β-Si3N4(0001) with 6.0 NH2 and 6.0 NH per nm², band of the N-H stretch of hydrogen-bonded NH bonded to two Si (one mode per cell) at the reacting site after the step N-H* + SiMe3Cl → N-SiMe3* + HCl, 1.5 nm² cell by rev-vdW-DF2 (remark: not checked against measurements; the product may have lower forms) -> IIR per cell (E ⊥ surface) 63 km/mol
bare α-Al2O3(0001), band of the C-H stretch of CH3 bonded to N (the highest in wavenumber of 3 such; one mode per cell) at the reacting site after the step SiMe3(NMe2) → SiMe3* + NMe2*, 1.4 nm² cell by r2SCAN+rVV10 (remark: not checked against measurements; the product may have lower forms) -> IIR per cell (E ⊥ surface) 7.5 km/mol
AlN(10-10) surface with each top-layer Al capped by one NH2 and each top-layer N by one H, band of the rock of NH2 bonded to Al (mixed with the Al-N stretch of NH2 bonded to Al; 6 modes per cell) at the reacting site before the step N-H* + MoO2Cl2 → N-MoO2Cl* + HCl, cell area 0.9 nm² by r2SCAN+rVV10 (remark: not checked against measurements) -> IIR per cell (E ⊥ surface) 36 km/mol
amorphous SiO2 with 4.1 OH/nm², band of the antisymmetric deformation of CH3 bonded to Si (4 modes per cell) at the reacting site after the step O-H* + SiMe3Cl → O-SiMe2Cl* + CH4, cell area 1.5 nm² by rev-vdW-DF2 (remark: not checked against measurements; one small patch, and a learned potential made the glass; the product may have lower forms) -> IIR per cell (E ⊥ surface) 6.3 km/mol
Si(111), with one H on each top Si atom, band of the skeletal bend at Mo bonded to Cl, two O and Si (mixed with the motion of the slab's own bonds; Mo-Cl stretch of Cl bonded to Mo; one mode per cell) at the reacting site after the step Si-H* + MoO2Cl2 → Si-MoO2Cl* + HCl, 1.2 nm² cell by rev-vdW-DF2 (remark: not checked against measurements; the product may have lower forms; less sure, as it couples to atoms that were held) -> IIR per cell (E ⊥ surface) 0.2 km/mol
clean Si0.5Ge0.5(001)-2×1, band of the bend of SiH bonded to two Cl and Si (the lower in wavenumber of 2 such; one mode per cell) at the reacting site after the step SiH2Cl2(g) → SiHCl2* + H* (at the two atoms of one dimer (bare Si and bare Si)), 2.5 nm² cell by PBEsol (remark: not checked against measurements; the product may have lower forms) -> IIR per cell (E ⊥ surface) 65 km/mol
bare Ru(0001) surface, band of the C-H stretch of CH3 bonded to N (the 5th highest in wavenumber of 5 such; one mode per cell) at the reacting site after the step Hf(NMe2)4 → Hf(NMe2)3* + NMe2*, cell area 1.0 nm² by rev-vdW-DF2 (remark: not checked against measurements; the product may have lower forms) -> IIR per cell (E ⊥ surface) 0.4 km/mol
H-terminated Ge(100)-(2×1) (one H per dimer atom), band of the bend of GeH bonded to three Ge (4 modes per cell) at the reacting site after the step Ge-H* + MoO2Cl2 → Ge-MoO2Cl* + HCl, cell area 1.3 nm² by PBEsol (remark: not checked against measurements; the product may have lower forms; rough, from few k-points) -> infrared intensity per cell, sum of the two in-plane polarizations 2100 km/mol
hydroxylated (-111) surface of monoclinic HfO2 with 2.3 terminal OH/nm² and 2.3 bridging OH/nm², band of the bend of CH bonded to two C (mixed with the C-C stretch of CH bonded to two C; the 5th highest in wavenumber of 9 such; one mode per cell) at the reacting site after the step OH* + aniline → NHPh* + H2O, cell area 1.3 nm² by r2SCAN+rVV10 (remark: not checked against measurements; the product may have lower forms) -> IIR per cell (E ⊥ surface) 0.0 km/mol
H-covered 3C-SiC(001)-2×1, band of the Si-H stretch of SiH bonded to two C and Si (2 modes per cell) at the reacting site before the step CH3(g) + H* → CH4(g) (at a surface Si atom), cell area 1.5 nm² by PBEsol (remark: not checked against measurements; rough, from few k-points) -> infrared intensity per cell, sum of the two in-plane polarizations 130 km/mol
a-Si2N2O surface (1.7 NH2 nm⁻², 3.4 OH nm⁻², 3.4 NH nm⁻²), band of the O-H stretch of OH bonded to Si (the higher in wavenumber of 2 such; one mode per cell), cell area 1.2 nm² by r2SCAN+rVV10 (remark: not checked against measurements; one small patch, and a learned potential made the glass) -> IIR per cell (E ⊥ surface) 3.6 km/mol